Simulation summary

Task: estimate the HSE12 result for MgZnZr6O2 [Fm-3m] (remark: doubtful: the cell and its end members may not have kept one structure).
Answer: mixing enthalpy with respect to Pm-3m MgZr3O and Pm-3m ZnZr3O 6.410 meV per atom